alpha-aluminium oxide, Y_{Al}–Hf_{Al} center, charge 0, spin 1/2, about C3 symmetry, nucleus: O with 3 Al at 1.81 to 1.96 Å and 1 Y at 2.09 Å, 4.05 Å from the atom with the most spin, mean of 3 alike
functional: DD-PBE0 on HSE06 geometries
isotropic hyperfine parameter a for ¹⁷O: -1.59 MHz
electron–nuclear dipolar coupling constant T for ¹⁷O (A∥ = A_iso + 2T): -0.79 MHz
¹⁷O quadrupolar coupling constant C_Q: 3.33 MHz
spin-up minus spin-down electron count in the atom's Voronoi cell: 0.006 electrons